First-principles data

the O-site N dopant in amorphous InGaZnO (In/Ga/Zn = 3/2/1) (O site originally coordinated by two Ga (1.98, 2.11 Å) and two In (2.12, 2.19 Å), Fermi level at the CBM, relative to ½N2 and ½O2) was studied in r2SCAN (remark: a learned potential made the glass; not checked against measurements, and a related check on crystals missed; one site in one model), where its formation energy (charge +1) equals 5.82 eV and its formation energy (charge -1) equals 4.08 eV.
Within RPBE//rev-vdW-DF2, Co(CH2CHCH2)(CO)2 on the mixed aluminum/cobalt-terminated CoAl (110) surface (remark: the same calculation in rev-vdW-DF2 missed its lab check) is found to have a formation energy (against Co(s), CH4(g), H2O(g) and H2(g)) of 6.28 eV.
Within r2SCAN, interstitial O2 in amorphous In-Zn-O (In:Zn = 1:1) (void-adjacent site where it sits as triplet O2 in charge state 0, neither O bonded to a metal, EF at the CBM, relative to O2 gas) (remark: a learned potential made the glass; not checked against measurements, and a related check on crystals missed; without dispersion; one site in one model; in a larger cell the conduction band may take its electrons) is found to have a formation energy (charge -2) of 0.43 eV.
F interstitial in amorphous In-Ga-Zn-O (In:Ga:Zn = 1:3:6) (fluoride site in the -1 state, cation–F distances 2.11 Å (Zn), 2.15 Å (In), 2.35 Å (Zn), EF at the CB edge, vs. ½F2) was studied in HSE06 (remark: a learned potential made the glass; not checked against measurements; one site in one model), where its formation energy (charge -1) equals -3.69 eV.
near-interfacial V_O in an amorphous Al2O3/InGaZnO4 bilayer, both layers amorphous (site with 2 In and 2 Zn neighbors in amorphous InGaZnO4, 1.6 Å away from interface 2, electron chemical potential at the a-InGaZnO4 VBM, with respect to O2 molecules) was studied in r2SCAN (remark: one site in one model; not checked against measurements), where its formation energy (charge 0) equals 3.81 eV.
oxygen interstitial (O_i) in a-InGaZnO4 quenched at a rate of 270 K/ps (site with a peroxide local minimum at q = 0, O–cation distances 1.91 Å (Zn) and 1.98 Å (Zn) at one end, 1.91 Å (Ga) and 2.16 Å (Zn) at the other, EF = E_VBM + Eg, w.r.t. ½O2) was studied in HISS (remark: a learned potential made the glass; not checked against measurements, and a related check on crystals missed; a single hole may be bound too weakly; one site in one model), where its formation energy (charge -1) equals -0.66 eV.
adsorbed C atom on Co(0001) was studied in rev-vdW-DF2 (remark: this method missed its lab check), where its formation energy (against CH4(g) and H2(g)) equals 1.84 eV.
the C(CH2)CHCHCHCHCH ring adsorbed on Mo(110) was studied in optB88-vdW//rev-vdW-DF2 (remark: the same calculation in rev-vdW-DF2 missed its lab check), where its formation energy (against CH4(g) and H2(g)) equals 4.42 eV.